Simulation summary

| compound | case | method | remark | result |
|---|---|---|---|---|
| amorphous Al2O3 with 7.2 OH per nm², carrying the product of MoCl5 → MoCl4* + Cl* (with one of the surface's O pulled off it and onto the Mo in the product's settled form, so that the unit has no bond to the surface) | reaction MoOCl4* + H2 → MoHCl4(OH)*, supercell area 1.11 nm², p_gas = 10 Pa | transition-state theory on optB88-vdW//r2SCAN+rVV10 | not checked against measurements; one patch of a glass that a learned potential made; the precursor's own reaction is doubtful; the product can fall back, so it assumes a further step that takes 1 s; the slab has a lower form; with estimated vibrations | log10 of the net turnover frequency in s⁻¹ at 150 °C, neglecting competing reactions -23.8; log10 of the net turnover frequency in s⁻¹ at 250 °C, neglecting competing reactions -21.4; log10 of the net turnover frequency in s⁻¹ at 350 °C, neglecting competing reactions -19.8; log10 of the net turnover frequency in s⁻¹ at 450 °C, neglecting competing reactions -18.7 |
| a-Si₃N₄ with 4.3 NH₂/nm² and 4.3 NH/nm² | reaction Ru(tmm)(CO)3 → Ru(tmm)(CO)2* + CO (Ru(tmm)(CO)3 = tricarbonyl(trimethylenemethane)ruthenium) at a full inhibitor layer of butyltrihydroxysilane (bound by Si(nBu)(OH)3 + NH2* → SiC4H11O3* + NH3; 3.4 per nm²), supercell area 1.16 nm², p_gas = 10 Pa | transition-state theory on r2SCAN+rVV10 | not checked against measurements; from a constrained structure, not a true saddle; its edge-sharing tetrahedra may be unusually reactive; one patch of a glass that a learned potential made; the final products' energy is unknown; the slab has a lower form; with estimated vibrations | log10 of the net turnover frequency in s⁻¹ at 150 °C, neglecting competing reactions -47.2; log10 of the net turnover frequency in s⁻¹ at 250 °C, neglecting competing reactions -38.2; log10 of the net turnover frequency in s⁻¹ at 350 °C, neglecting competing reactions -32.1 |
| clean Cu(111) | reaction CH3O3S* + H2 → MeSO3H + H* at a full inhibitor layer of methanesulfonic acid (bound by MeSO3H → CH3SO3* + ½ H2; 5.4 per nm²), supercell area 1.48 nm², p_gas = 10 Pa | transition-state theory on rev-vdW-DF2//r2SCAN+rVV10 | r2SCAN+rVV10 missed its lab check on layers' densities and losses; the loss may only thin the layer | log10 of the net turnover frequency in s⁻¹ at 150 °C, neglecting competing reactions -5.5; log10 of the net turnover frequency in s⁻¹ at 250 °C, neglecting competing reactions -4.0; log10 of the net turnover frequency in s⁻¹ at 350 °C, neglecting competing reactions -3.0; log10 of the net turnover frequency in s⁻¹ at 450 °C, neglecting competing reactions -2.3 |
| methylated a-SiO₂ slab modeling SiOCH, bearing 2.8 Si-CH₃ groups and 1.4 OH groups per nm² | reaction [C2H3O2]* + Ru(acac)3 → acac* + [C2H3O2]Ru(acac)2 (Ru(acac)3 = tris(acetylacetonato)ruthenium) at a full inhibitor layer of acetic acid (bound by AcOH + OH* → C2H3O2* + H2O; 0.7 per nm²), supercell area 1.45 nm², p_gas = 10 Pa | transition-state theory on optB88-vdW//r2SCAN+rVV10 | not checked against measurements; a higher saddle may lie on the way; an unconfirmed saddle; crowded by its periodic images; one patch of a glass that a learned potential made; the by-product is still bonded; the slab may have a lower form; with estimated vibrations | log10 of the net turnover frequency in s⁻¹ at 150 °C, neglecting competing reactions -19.9; log10 of the net turnover frequency in s⁻¹ at 250 °C, neglecting competing reactions -16.5; log10 of the net turnover frequency in s⁻¹ at 350 °C, neglecting competing reactions -14.7 |
| unpassivated a-HfO₂ slab without adsorbates | reaction [C2H6N]* + MoO2Cl2 → Cl* + [C2H6N]MoO2Cl at a full inhibitor layer of (dimethylamino)trimethylsilane (bound by SiMe3(NMe2) → SiC3H9* + C2H6N*; 0.8 per nm²), supercell area 1.19 nm², p_gas = 10 Pa | transition-state theory on HSE06-D3(BJ)//r2SCAN+rVV10 | not checked against measurements; from a constrained structure, not a true saddle; in the adsorbed product the ligand only bridges to the surface; one patch of a glass that a learned potential made; with estimated vibrations | log10 of the net turnover frequency in s⁻¹ at 250 °C, neglecting competing reactions 0.1; log10 of the net turnover frequency in s⁻¹ at 400 °C, neglecting competing reactions 2.3; log10 of the net turnover frequency in s⁻¹ at 550 °C, neglecting competing reactions 2.0 |
| clean Ru(0001) | reaction MoCl5 → MoCl4* + Cl* at a full inhibitor layer of bis(dimethylamino)dimethylsilane (bound by SiMe2(NMe2)2 → SiC6H17N2* + ½ H2; 1.9 per nm²), less one molecule per cell,, supercell area 1.57 nm², p_gas = 10 Pa | transition-state theory on optB88-vdW//r2SCAN+rVV10 | not checked against measurements; the product can fall back, so it assumes a further step that takes 1 s; with estimated vibrations | log10 of the net turnover frequency in s⁻¹ at 250 °C, neglecting competing reactions 2.7; log10 of the net turnover frequency in s⁻¹ at 400 °C, neglecting competing reactions 2.2; log10 of the net turnover frequency in s⁻¹ at 550 °C, neglecting competing reactions 2.0 |
| hydroxylated m-ZrO₂(1̄11) surface (4.5 bridging OH/nm²) | reaction HfCl4 → HfCl3* + Cl*, supercell area 1.33 nm², p_gas = 10 Pa | transition-state theory on HSE06-D3(BJ)//r2SCAN+rVV10 | r2SCAN+rVV10 missed its lab check on sticking probabilities; an unconfirmed saddle; includes a rearrangement of the surface; the product can fall back, so it assumes a further step that takes 1 s; the product is barely a minimum; the saddle may be that of another motion; with estimated vibrations | log10 of the net turnover frequency in s⁻¹ at 150 °C, neglecting competing reactions -16.1; log10 of the net turnover frequency in s⁻¹ at 250 °C, neglecting competing reactions -13.0; log10 of the net turnover frequency in s⁻¹ at 350 °C, neglecting competing reactions -10.9; log10 of the net turnover frequency in s⁻¹ at 450 °C, neglecting competing reactions -9.4 |
| 4H-SiC(0001), with one H on each top Si atom | reaction Si-H* + MoOCl4 → Si-(MoOCl4·H)*, 0.98 nm² cell, gas at 10 Pa | transition-state theory on rev-vdW-DF2//r2SCAN+rVV10 | this method missed its lab check on sticking probabilities; an electron probably moves on adsorption; on the hexagonally stacked one of this polytype's two terraces; the product can fall back, so it assumes a further step that takes 1 s | log10 of the net turnover frequency in s⁻¹ at 150 °C, neglecting competing reactions -15.3; log10 of the net turnover frequency in s⁻¹ at 250 °C, neglecting competing reactions -12.6; log10 of the net turnover frequency in s⁻¹ at 350 °C, neglecting competing reactions -11.9; log10 of the net turnover frequency in s⁻¹ at 450 °C, neglecting competing reactions -12.0 |
| clean W(110) | reaction Hf(NMe2)4 → C8H23HfN4* + H* (by C-H scission; Hf(NMe2)4 = tetrakis(dimethylamido)hafnium) at a full inhibitor layer of trimethoxy(phenyl)silane (bound by SiPh(OMe)3 → SiC9H13O3* + ½ H2; 1.3 per nm²), supercell area 1.48 nm², p_gas = 10 Pa | transition-state theory on rev-vdW-DF2//r2SCAN+rVV10 | not checked against measurements; assumes that the H is carried off; other bonds change too; with estimated vibrations | log10 of the net turnover frequency in s⁻¹ at 150 °C, neglecting competing reactions -4.8; log10 of the net turnover frequency in s⁻¹ at 250 °C, neglecting competing reactions -5.2; log10 of the net turnover frequency in s⁻¹ at 350 °C, neglecting competing reactions -5.4 |
| amorphous TiO₂ with 4.1×10¹⁴ OH/cm² | reaction HfCl4 → HfCl4* (between the inhibitors) at a full inhibitor layer of 3-hexyne (bound by hexyne + H* → C6H11*; 2.7 per nm²), supercell area 1.46 nm², p_gas = 10 Pa | transition-state theory on rev-vdW-DF2//r2SCAN+rVV10 | not checked against measurements; a lower path may exist; from a constrained structure, not a true saddle; one patch of a glass that a learned potential made; the top may be a constrained point on the way into the layer; with estimated vibrations | log10 of the net turnover frequency in s⁻¹ at 150 °C, neglecting competing reactions -5.7; log10 of the net turnover frequency in s⁻¹ at 250 °C, neglecting competing reactions -2.1; log10 of the net turnover frequency in s⁻¹ at 350 °C, neglecting competing reactions -1.1 |
| bare C54-TiSi2(001) | reaction [C2H5O]* + HfCl4 → Cl* + [C2H5O]HfCl3 at a full inhibitor layer of ethanol (bound by EtOH → C2H5O* + H*; 5.1 per nm²), 1.57 nm² cell, gas at 10 Pa | transition-state theory on optB88-vdW//r2SCAN+rVV10 | not checked against measurements; the slab has a lower form; with estimated vibrations | log10 of the net turnover frequency in s⁻¹ at 150 °C, neglecting competing reactions -6.0; log10 of the net turnover frequency in s⁻¹ at 250 °C, neglecting competing reactions -5.0; log10 of the net turnover frequency in s⁻¹ at 350 °C, neglecting competing reactions -4.3 |
| OH-covered Cu₂O(100) (5.6 bridging OH per nm²), a model for native Cu oxide | reaction [C5H7O2]* + Ru(EtCp)2 → EtCp* + [C5H7O2]Ru(EtCp)* (Ru(EtCp)2 = bis(ethylcyclopentadienyl)ruthenium) at a full inhibitor layer of acetylacetone (enol) (bound by Hacac + OH* → C5H7O2* + H2O; 2.8 per nm²), supercell area 1.43 nm², p_gas = 10 Pa | transition-state theory on HSE06-D3(BJ)//r2SCAN+rVV10 | not checked against measurements; from a constrained structure, not a true saddle; the constraint may raise the top; the product can fall back, so it assumes a further step that takes 1 s; with estimated vibrations | log10 of the net turnover frequency in s⁻¹ at 150 °C, neglecting competing reactions -42.0; log10 of the net turnover frequency in s⁻¹ at 250 °C, neglecting competing reactions -36.6; log10 of the net turnover frequency in s⁻¹ at 350 °C, neglecting competing reactions -32.8 |
| bare Mo(110) | reaction TaCl5 → TaCl4* + Cl* at a full inhibitor layer of butanethiol (bound by BuSH → C4H9S* + ½ H2; 5.9 per nm²), less one molecule per cell,, 1.54 nm² cell, gas at 10 Pa | transition-state theory on rev-vdW-DF2//r2SCAN+rVV10 | not checked against measurements; from a constrained structure, not a true saddle; its electronic state is in doubt; the adsorbed precursor is ionized, so this holds only at about one per cell; the product can fall back, so it assumes a further step that takes 1 s; the top may be a constrained point on the way into the layer; with estimated vibrations | log10 of the net turnover frequency in s⁻¹ at 250 °C, neglecting competing reactions -12.4; log10 of the net turnover frequency in s⁻¹ at 400 °C, neglecting competing reactions -12.8; log10 of the net turnover frequency in s⁻¹ at 550 °C, neglecting competing reactions -12.9 |
| bare TiN(100) surface | reaction [C4H7O]* + Ru(EtCp)2 → EtCp* + [C4H7O]Ru(EtCp)* (Ru(EtCp)2 = bis(ethylcyclopentadienyl)ruthenium) at a full inhibitor layer of butanal (bound by butanal → C4H7O* + ½ H2; 5.6 per nm²), supercell area 1.78 nm², p_gas = 10 Pa | transition-state theory on r2SCAN+rVV10 | not checked against measurements; a structure isn't fully relaxed; from a constrained structure, not a true saddle; the final products' energy is unknown; with estimated vibrations | log10 of the net turnover frequency in s⁻¹ at 150 °C, neglecting competing reactions -82.0; log10 of the net turnover frequency in s⁻¹ at 250 °C, neglecting competing reactions -66.5; log10 of the net turnover frequency in s⁻¹ at 350 °C, neglecting competing reactions -56.0 |
| GaN(0001) with θ(OH) = 0.75 and θ(H₂O) = 0.25 per top-layer Ga atom | reaction SiMe3(NMe2) → SiC5H15N(H)* (in which the surface's O-H bond parts, with what it took from the surface in brackets; SiMe3(NMe2) = (dimethylamino)trimethylsilane), supercell area 1.05 nm², p_gas = 10 Pa | transition-state theory on rev-vdW-DF2//r2SCAN+rVV10 | this method missed its lab check on sticking probabilities; no saddle was found; the polar slab has an unscreened field; the product can fall back, so it assumes a further step that takes 1 s; the slab has a lower form | log10 of the net turnover frequency in s⁻¹ at 150 °C, neglecting competing reactions -6.7; log10 of the net turnover frequency in s⁻¹ at 250 °C, neglecting competing reactions -8.2; log10 of the net turnover frequency in s⁻¹ at 350 °C, neglecting competing reactions -9.2; log10 of the net turnover frequency in s⁻¹ at 450 °C, neglecting competing reactions -9.8 |
| bare Ge(100), with buckled dimers (p(2×2)) | reaction SiH4 → SiH3* + H*, 1.28 nm² cell, gas at 10 Pa | transition-state theory on HSE06-D3(BJ)//r2SCAN+rVV10 | r2SCAN+rVV10 missed its lab check on sticking probabilities; a lower path may exist; the product can fall back, so it assumes a further step that takes 1 s | log10 of the net turnover frequency in s⁻¹ at 150 °C, neglecting competing reactions -0.3; log10 of the net turnover frequency in s⁻¹ at 250 °C, neglecting competing reactions 0.1; log10 of the net turnover frequency in s⁻¹ at 350 °C, neglecting competing reactions 0.5; log10 of the net turnover frequency in s⁻¹ at 450 °C, neglecting competing reactions 0.3 |